NaGe3 (Pm-3m) was studied in PBEsol, where its formation enthalpy equals 0.1 eV/atom.
TiSiC2 (P6_3mc) was studied in SCAN (remark: doubtful: it includes the strain energy of another functional's geometry), where its formation enthalpy equals -0.2 eV/atom.
Within PBE, NiCo2V3Si3 (P3m1) is found to have a formation enthalpy of -0.3 eV/atom.
Within PBEsol, SnSrTi2O6 (P4/mmm) is found to have a formation enthalpy of -2.7 eV/atom.